Computed values

| Formula | Space group | System | Method | Result |
|---|---|---|---|---|
| NiRe2O8 | P-3m1 | +1% biaxial strain in the (0001) plane | PBEsol+DMFT | max. long-lived d moment (PM state) 1.819 Bohr magnetons; instantaneous d-shell moment (maximum over sites) 1.881 Bohr magnetons |
| HfTiNbPd | P4mm | - | PBEsol+DMFT | max. long-lived d moment (PM state) 0.159 Bohr magnetons; instantaneous d-shell moment (maximum over sites) 1.768 Bohr magnetons; quasiparticle mass renormalisation 1.131 |
| Ti3S3Se2Te | R3 | on the lattice of Hf3S3Se2Te | PBEsol+DMFT | max. long-lived d moment (PM state) 0.035 Bohr magnetons; instantaneous d-shell moment (maximum over sites) 1.442 Bohr magnetons |
| ZrTiNSe | R3m | - | PBEsol+DMFT | max. long-lived d moment (PM state) 0.198 Bohr magnetons; instantaneous d-shell moment (maximum over sites) 1.555 Bohr magnetons; quasiparticle mass renormalisation 1.193 |